We ran optB88-vdW on rev-vdW-DF2 geometries on an ordered monolayer of the phosphonic acid C4H11O3P (R-PO(OH)2 → RPO3* + H2, R = butyl) on clean Ru(0001) single-crystal surface (4.54 molecules per nm², 2 per cell) (remark: not checked against measurements; noisy by about 0.05 eV) and found that its φ (uncoated substrate) is 5.32 eV.
We ran BEEF-vdW on rev-vdW-DF2 geometries on an ordered monolayer of the carboxylic acid C13H23F3O2 (R-COOH → RCOO* + ½ H2, R = 12,12,12-trifluorododecyl) on clean Mo(110) single-crystal surface (3.58 molecules per nm², 1 per cell) (remark: not checked against measurements) and found that its φ (uncoated substrate) is 4.79 eV.
We ran optB88-vdW on rev-vdW-DF2 geometries on an ordered monolayer of the thiol C12H26S (R-SH → RS* + ½ H2, R = dodecyl) on clean Au(111) single-crystal surface (3.92 molecules per nm², 2 per cell) (remark: not checked against measurements; noisy by about 0.05 eV; without the herringbone reconstruction) and found that its φ (uncoated substrate) is 5.51 eV.
We ran BEEF-vdW on rev-vdW-DF2 geometries on an ordered monolayer of the thiol C8H18S (R-SH → RS* + ½ H2, R = octyl) on clean Ag(111) single-crystal surface (4.63 molecules per nm², 1 per cell) (remark: not checked against measurements) and found that its φ (uncoated substrate) is 4.64 eV.
We ran BEEF-vdW on rev-vdW-DF2 geometries on an ordered monolayer of the thiol C7H8S (R-SH → RS* + ½ H2, R = benzyl) on clean Cu(111) single-crystal surface (5.21 molecules per nm², 2 per cell) (remark: not checked against measurements) and found that its φ (uncoated substrate) is 4.99 eV.
When an ordered monolayer of the carboxylic acid C9H18O2 (R-COOH → RCOO* + ½ H2, R = octyl) on bare W(110) (3.54 molecules per nm², 1 per cell) is calculated with r2SCAN+rVV10 on rev-vdW-DF2 geometries (remark: not checked against measurements), the φ (uncoated substrate) is 5.02 eV.
We ran optB88-vdW on rev-vdW-DF2 geometries on an ordered monolayer of the carboxylic acid C13H10O2 (R-COOH → RCOO* + ½ H2, R = biphenyl-4-yl) on bare TiN(100) (3.74 molecules per nm², 1 per cell) (remark: not checked against measurements; noisy by about 0.05 eV) and found that its φ (uncoated substrate) is 3.20 eV.